formula; system; theory; remark; Arrhenius activation energy of the reaction from the adsorbed state (250 °C) [eV]; log10 of the rate constant of the reaction from the adsorbed state in s⁻¹ (250 °C); log10 of the reaction probability per collision (250 °C)
TiN (100), bare; "reaction Mo(CO)6 → Mo(CO)5* + CO* at a full inhibitor layer of butanoic acid (bound by nPrCOOH → C4H7O2* + ½ H2; 5.6 per nm²), 1.78 nm² periodic slab, gas held at 10 Pa"; transition-state theory on optB88-vdW//r2SCAN+rVV10; "not checked against measurements; from a constrained structure, not a true saddle; its electronic state is in doubt; with estimated vibrations"; 4.89; -36.5; -48.1